DFT results

compound & symmetry & case & theory & remark & result \\
\hline
Si–Si bond cleavage by aqueous OH⁻ at the (100)-like Si(OH)F-Si edge site of the H-terminated Si10 cage cluster & - & with 3 extra explicit water molecules and 1 M etchant, via an associative route & LC-ωPBE-D3(BJ)/SMD//B3LYP-D4 & this method missed its lab check & G_rel of the reactant complex (RC) at 25 °C, with the infinitely separated reactants set to zero -26.3 kJ mol⁻¹; relative Gibbs energy of TS1 (Si-O bond forming and H transfer, 25 °C, separated reactants taken as zero) 35.3 kJ mol⁻¹; free energy of intermediate 1 (adduct) at 25 °C with respect to the separated reactants -22.8 kJ mol⁻¹; Gibbs free energy ΔG at 25 °C of the second transition state, in which the Si–Si bond breaks, referenced to infinitely separated reactants -4.9 kJ mol⁻¹; relative free energy of the bond-cleaved second intermediate bearing a new group on its center (25 °C, sum of isolated reactants set to zero) -18.1 kJ mol⁻¹; TS3 free energy referenced to the free reactants (H transfer, 25 °C) -9.3 kJ mol⁻¹ \\
aqueous conversion of [MoO2(C2H3O2)(C2H4O2)(OH)(H2O)] (distorted octahedral, singlet, ligand bound by 2 carboxyl O, protonated at carboxyl O) to [MoO2(C2H3O2)(C2H4O2)(OH)] (octahedral, singlet, ligand bound by 3 carboxyl O, protonated at carboxyl O) & - & balanced by liquid water; ligand, in any protonation state: acetate & r²SCAN-D4/SMD//B3LYP-D4 with no outer waters & not checked against measurements & standard Gibbs free energy change at 25 °C -12.5 kJ mol⁻¹ \\
Si3H8(ads) → SiH3SiH2(ads) + SiH3(ads) on ZrSi2(021) (Si termination, axis order c < a < b) & - & - & r²SCAN+rVV10//rev-vdW-DF2 & the same calculation in rev-vdW-DF2 missed its lab check; a pose with a barely broken bond is lower; the saddle is mainly another motion than the bond's breaking & intrinsic activation energy of the surface step, from the adsorbed reactant 0.07 eV \\
copper (Cu) & Fm-3m, cubic & freestanding (111) thin film (t = 0.21 nm), 1 ML, T = 300 K, I ∥ [1-21] & PBEsol on rescaled r²SCAN geometries & not checked against measurements & conductance per unit width in the ballistic limit (Fermi energy shifted by -0.2 eV) 3.19 G₀/nm; conductance per unit width in the ballistic limit (Fermi energy shifted by -0.1 eV) 3.24 G₀/nm; conductance per unit width in the ballistic limit (Fermi energy shifted by +0.1 eV) 3.32 G₀/nm; conductance per unit width in the ballistic limit (Fermi energy shifted by +0.2 eV) 3.37 G₀/nm \\
RhCl3* + Zn* -> RhCl2* + ZnCl* on Rh (111) & - & - & RPBE//rev-vdW-DF2 & - & activation barrier with respect to the separately adsorbed reactants 0.11 eV \\
GaAs (space group F-43m) doped with Si to 1.4×10²¹ cm⁻³ (6.25% substitution of Ga) & - & neutral dopants in a periodic supercell, undoped r2SCAN lattice parameters, without SOC & r²SCAN & the same calculation in HSE06 missed its lab check & calculated doping-induced band gap change between the host-like band edges -0.052 eV \\
bare (111)-oriented iridium surface & - & surface Ir atom (bonded to 9 Ir, and to B of the adsorbate; 0.1 Å above the adsorbate-free surface's top heavy atom; one of 2 alike) beside the adsorbed product of the step BCl3 → BCl2* + Cl*, adsorbed at an areal density of 0.98/nm² & r²SCAN ΔSCF on r²SCAN+rVV10 geometries & its lab check passed, but had no case like this; the product may have lower forms & Ir 4f7/2 core-electron binding energy (CEBE) from EF on a scale anchored to one measured line 60.29 eV; Ir 4f7/2 relative binding energy (substrate line set to zero) -0.52 eV; initial-state term of ΔEB(Ir 4f7/2) relative to the substrate line -0.63 eV; relaxation contribution to the Ir 4f7/2 chemical shift with respect to the substrate peak 0.11 eV \\
Ta(NH)Cl3(ads) → TaNCl3(ads) + H(ads) on ε-TaN(10-11) (N termination) & - & - & harmonic transition-state theory on rev-vdW-DF2 & this method missed its lab check on barriers & decadic logarithm of the forward rate coefficient in s⁻¹ at 200 °C 7.6; decadic logarithm of the forward rate coefficient in s⁻¹ at 300 °C 8.6; decadic logarithm of the forward rate coefficient in s⁻¹ at 400 °C 9.4; log10 of the reverse rate constant in s⁻¹ at 300 °C, per site at unit coverages -1.2 \\
an adatom of Au on free-standing monolayer GaTe & - & - & HSE & the same atoms are lower as another defect; not checked against measurements & binding energy of the free neutral atom to the sheet (positive if bound) 0.93 eV \\
gaseous CuI & - & - & ωB97X-D3(BJ) & - & magnitude of the dipole moment 5.15 D \\
amorphous In-Ga-O with In:Ga = 1:1 & - & In atom (bonded to 6 O; to 5 O without the defect; 3.22 Å from the defect) at an O vacancy holding one H (charge +1; as H on metal; the missing O was bonded to 1 In and 2 Ga; nearest metals Ga at 1.7 Å, In at 2.2 Å, Ga at 2.8 Å, In at 3.4 Å and Ga at 3.6 Å) & r²SCAN & such values missed their lab check, which had only other elements; a learned potential made the glass; includes a lasting rearrangement of the glass & indium-115 quadrupolar coupling C_Q 253 MHz; quadrupolar asymmetry parameter ηQ 0.62 \\
t-HfO2 (110) slab in vacuum (P42/nmc, 6 cation layers) & - & orientation given in the axes of a 3.6 × 3.6 × 5.2 Å cell, both faces clean, constrained to its original symmetry & r²SCAN+rVV10 & this method missed its lab check; keeps its phase only while its symmetry is held & deviation of the cation interplanar spacing d_1,2 from its bulk value (planes indexed from the surface, averaged over the two film surfaces) 2.4 %; deviation of the cation interplanar spacing d_2,3 from its bulk value (planes indexed from the surface, averaged over the two film surfaces) 1.1 %; deviation of the cation interplanar spacing d_3,4 from its bulk value (planes indexed from the surface, averaged over the two film surfaces) 0.6 % \\
aqueous-phase Zr–O bond scission in the ZrO2 cluster model Zr(OH)3-OZr(OH)3 by HO2⁻ without O–O cleavage in the anion & - & extra explicit H2O: 3, etchant: 1 mol/L, path: alternative to lowest found, mechanism: metal binds incoming group first & PBE0-D3(BJ)/SMD//B3LYP-D4 & this method missed its lab check; the metal has fewer neighbors than in many solids, so may react far more easily than its film; the metal may hold too few waters; ωB97M-V's barriers on metals are below measured ones; forms with a further bridge, which can be much lower, were left out & Gibbs free energy barrier at 25 °C (largest rise from the reactants or any preceding minimum) 43.3 kJ mol⁻¹ \\
amorphous In-Ga-Zn-O (In:Ga:Zn = 1:1:2) & - & Ga atom (bonded to 4 O; 2.80 Å from the defect) at an O vacancy (charge +2; the missing O was bonded to 1 In, 1 Ga and 2 Zn; nearest metals Zn at 2.4 Å, In at 2.4 Å, Zn at 2.6 Å, Ga at 2.8 Å and Ga at 3.6 Å) & r²SCAN & such values missed their lab check; a learned potential made the glass; includes a lasting rearrangement of the glass & ⁷¹Ga QCC (C_Q) 28.8 MHz; quadrupolar asymmetry parameter ηQ 0.41 \\
the reaction MoCl4* → MoCl3* + Cl* on Mo(110) precovered with 23.2 B per nm² & - & 1.12 nm² cell & rev-vdW-DF2 & this method missed its lab check on clean surfaces' barriers; an adsorbed state may be short-lived; the barrier may be too low, as DFT didn't follow the whole path & intrinsic activation energy of the surface step, from the adsorbed reactant 0.82 eV \\
dehydrated a-SiO2 with 1.4 free OH groups per nm² and strained, exposed Si atoms & - & band of the antisymmetric C-H stretch of CH3 bonded to Si (6 modes per cell) at the reacting site after the step O-H* + SiMe3(NMe2) → O-SiMe3* + HNMe2, 1.5 nm² surface cell & r²SCAN+rVV10 & one small patch, and a learned potential made the glass; the product may have lower forms & average length of the stretching bonds 1.094 Å; Cartesian IFC between the bonded atoms in the bond direction 30.0 eV/Å² \\